DFT results

[r2SCAN] aluminum arsenide (AlAs), (110) slab: ionization potential = 5.62 eV [measured: AlAs (F-43m): ionisation energy 6 eV]
[r2SCAN+rVV10] Y2MgTe4 (101) surface (space group Pnma, No. 62): ionization potential = 4.94 eV
[r2SCAN] SrSn2O3 (space group Ibca), (001) surface: ionization potential = 5.30 eV
[r2SCAN] Cs2GaAlSe4 (space group C2/c), (001) surface: ionization potential = 4.81 eV
[r2SCAN] KZn4P3 (10-14) surface (space group R-3m, No. 166): ionization potential = 3.66 eV
[r2SCAN+rVV10] PtRuP8F24 (space group R3m), (11-20) surface: ionization potential = 6.21 eV
[r2SCAN] Ac2MgGeO6 (31-1) surface (space group C2/m, No. 12): ionization potential = 6.14 eV
[r2SCAN] Li4MoO5 (space group P-1), (010) surface: ionization potential = 5.87 eV
[r2SCAN] Ni3Al4O9 (001) surface (space group P-1, No. 2): ionization potential = 5.07 eV
[r2SCAN] GaNb3O9 (space group Pmc21), (210) surface: ionization potential = 7.40 eV
[r2SCAN] Na4Mg2Al20O33F2 (0001) surface (space group R-3m, No. 166): ionization potential = 5.89 eV
[r2SCAN] In4Sn3O12 (space group P-1), (112) surface: ionization potential = 7.02 eV